Calculated properties

PBEsol ΔSCF on r2SCAN+rVV10 geometries gives a surface Hf atom (bonded to 6 O, and to O of the adsorbate; 4.0 Å below the adsorbate-free surface's top heavy atom) beside intact adsorbed acetylacetone (enol) on amorphous HfO₂ with 6.7 F atoms/nm² (coverage 0.84 × 10¹⁴ cm⁻²) (remark: its lab check passed, but had no case like this; one small patch, and a learned potential made the glass; the surface is metastable, as it has a lower form; its calibration, in a metal, may not carry over; less sure for a transition metal in a compound) a Hf 4f7/2 binding energy (referenced to the vacuum level of the adsorbate-free surface, calibrated to one measured line) of 21.58 eV.